r2SCAN+DMFT at 600 K with a fixed double counting gives MnS2 [Fd-3m] (double counting: fixed, bands: r2scan, kelvin: 600) a magnetic ions' share of the states at the poorer edge of the gap by DMFT, taken as 0 if there is no gap or a wide band sets it of 0.00 %.
r2SCAN+U gives Co2InAlO6 [Fdd2] a density of 5.78 g/cm³ and an energy above competing phases of 145 meV/atom.
r²SCAN predicts that SrCuAsF7 [P-1] has a volume of 14 Å³/atom.
r²SCAN predicts that RbKBa5MgFe4W2O19 [P3m1] has a net moment of 0.0 μB/atom.
r2SCAN+rVV10 predicts that Sn2SiO6 [P21] has a computed least direct gap of 1.98 eV.
r²SCAN gives Zn2HfGeO6 [P-1] a density of 6.76 g/cm³, an energy above competing phases of 70 meV/atom and a cohesive energy of 5.32 eV/atom.
r²SCAN predicts that TaVWCrAgAl [P4mm] has a density of 10.61 g/cm³, an energy above competing phases of 51 meV/atom, a cohesive energy of 5.20 eV/atom and a states at Fermi level of 0.30 per eV per atom.
r²SCAN predicts that BeB4C2N2 [Pnma] has an energy of formation of -0.6 eV/atom.
r2SCAN+rVV10 gives Ge5OSe4 [Pnma] a volume of 22 Å³/atom.
r2SCANh gives Li3MoN3 [Cc] a net moment of 0.0 μB/atom.
r²SCAN predicts that Na2CuSb (110) [Cmcm] has a surface energy of 0.4 J/m2.
r2SCAN+DMFT at 600 K, paramagnetic gives LiV2Mo4N8 [Cmcm] (double counting: following, bands: r2scan, kelvin: 600) a paramagnet's gap by DMFT of 0.0 eV, a paramagnet's largest lasting local moment along one axis by DMFT of 0.80 μB and a largest instantaneous local moment along one axis by DMFT of 1.80 μB.